{"formula": "non-crystalline InGaZnO4 formed by cooling at 270 kelvin per picosecond", "case": "In atom (neighbours O at 2.07, 2.07, 2.18, 2.21, 2.43 and 2.43 Å; nearest metal Zn at 2.93 Å; 7.57 Å from the defect) at an O vacancy holding one H (charge 0; as H on metal; the missing O was bonded to 2 In and 2 Zn; nearest metals Zn at 1.7 Å, Zn at 1.7 Å, In at 2.7 Å, Ga at 3.0 Å and In at 3.2 Å)", "xc": "HSE06 on r2SCAN geometries", "remark": "not checked against measurements; a learned potential made the glass; the structure isn't a minimum in HSE06; it may ionize in a larger cell; this method's Ga and In couplings were 30 to 70% too small in two measured radicals; the isotropic part lacks core polarization; this form is never the stable one in HSE06", "isotropic hyperfine interaction with the indium-115 nucleus [MHz]": 33.1, "principal value of A(¹¹⁵In) with the smallest magnitude [MHz]": 32.5, "¹¹⁵In A-tensor principal value (middle by absolute value) [MHz]": 32.8, "principal value of A(¹¹⁵In) with the largest magnitude [MHz]": 34.1}